{"compound": "bare Rh(111) substrate", "system": "ordered monolayer of the carboxylic acid C7H5F9O2 (R-COOH → RCOO* + ½ H2, R = 1H,1H,2H,2H-perfluorohexyl)", "method": "BEEF-vdW on rev-vdW-DF2 geometries", "remark": "not checked against measurements; a small difference, which magnifies errors", "reaction energy per additional molecule as coverage goes from 2.30 to 2.68 nm⁻² (negative if favourable) [eV]": -1.5, "reaction energy per additional molecule as coverage goes from 2.68 to 3.22 nm⁻² (negative if favourable) [eV]": -0.9}
{"compound": "amorphous SiO2/amorphous InGaZnO4 heterostructure", "system": "O atom (bonded to 1 Zn at 1.96 Å and 2 In at 2.09 to 2.11 Å; 1.5 Å from the defect's centre; 2.3 Å into the amorphous InGaZnO4 from the interface) at a Ga vacancy with added H (charge -2; 3.0 Å into the amorphous InGaZnO4 from the interface) in a stack", "method": "r2SCAN ΔSCF on HSE06 geometries", "remark": "atoms' shifts narrowly missed their lab check; one small model of the interface; includes a wider rearrangement of the stack", "O 1s BE shift (reference: mean peak position inside the amorphous InGaZnO4, defect absent) [eV]": -0.43}
{"compound": "OsSi", "space_group": "No. 221", "system": "unsupported Ø 0.56 nm nanowire with [110] axial orientation, made, longitudinal transport at 300 K, one 8-atom Os4Si4 unit per period", "method": "r2SCAN meta-GGA", "remark": "not checked against measurements; magnetic here, unlike the bulk, perhaps spuriously", "ballistic conductance at E − E_F = -0.2 eV [G₀]": 2.18, "ballistic conductance at E − E_F = -0.1 eV [G₀]": 1.77, "ballistic conductance at E − E_F = +0.1 eV [G₀]": 2.54, "ballistic conductance at E − E_F = +0.2 eV [G₀]": 2.73}
{"compound": "diamond(100)-(2×1), with one H on each dimer atom, after adsorbing 15.8 O per nm²", "system": "reaction H2O(g) → O(surface) + H2(g), 1.01 nm^2 surface supercell", "method": "rev-vdW-DF2//r2SCAN+rVV10", "remark": "r2SCAN+rVV10 missed its lab check on metals", "mean ΔE_rxn from zero up to this coverage [eV]": 0.75}
{"compound": "theta-TaN(0001) terminated by Ta", "system": "ordered monolayer of the amine C12H27N (R-NH2 → RNH2*, R = dodecyl), 3.84 molecules per square nanometre, with 2 in the computational cell", "method": "rev-vdW-DF2", "remark": "not checked against measurements; the uncoated surface has a lower, rebuilt form", "monolayer formation energy per molecule from the uncoated substrate and the vapor (negative values favorable) [eV]": -2.10, "area-normalized reaction energy with respect to the uncoated substrate and the vapor (negative values favorable) [eV/nm²]": -8.1}
{"compound": "non-crystalline In-Zn oxide of metal composition In:Zn = 2:1", "system": "Zn atom (bonded to 4 O; 2.96 Å from the defect) at an O vacancy holding two H (charge +2; as one H on metal and a hydroxyl; the missing O was bonded to 1 In and 2 Zn; nearest metals Zn at 1.7 Å, In at 2.1 Å, Zn at 2.5 Å, In at 3.4 Å and In at 3.5 Å)", "method": "r2SCAN meta-GGA", "remark": "such values missed their lab check; a learned potential made the glass", "electric quadrupole interaction constant C_Q(⁶⁷Zn) [MHz]": -26.5, "electric-field-gradient (EFG) asymmetry η": 0.23}
{"compound": "(11-20) face of 4H-SiC, initially bare, after uptake of 7.5 Cl per square nanometre", "system": "reaction Cl(g) → Cl(surface), 1.07 nm^2 surface supercell", "method": "HSE06//r2SCAN+rVV10", "remark": "r2SCAN+rVV10 missed its lab check on metals", "mean ΔE_rxn from zero up to this coverage [eV]": -3.36}
{"compound": "non-crystalline In-Zn oxide of metal composition In:Zn = 1:2", "system": "Zn atom (bonded to 4 O; 2.63 Å from the defect) at interstitial H (charge -1; as H on metal; nearest metals Zn at 1.7 Å, Zn at 1.7 Å, Zn at 2.6 Å, Zn at 2.7 Å and Zn at 2.9 Å)", "method": "r2SCAN meta-GGA", "remark": "such values missed their lab check; a learned potential made the glass; usually not the lowest form at this charge; includes a lasting rearrangement of the glass", "electric quadrupole interaction constant C_Q(⁶⁷Zn) [MHz]": 21.6, "electric-field-gradient (EFG) asymmetry η": 0.73}